DFT results

r2SCAN+rVV10 run on C20H28N2O10 (space group P-1) finished: average atomic basin volume of carbon from Bader analysis = 8.7 Å^3, average atomic basin volume of hydrogen from Bader analysis = 4.5 Å^3, average atomic basin volume of oxygen from Bader analysis = 17.1 Å^3, average atomic basin volume of nitrogen from Bader analysis = 16.0 Å^3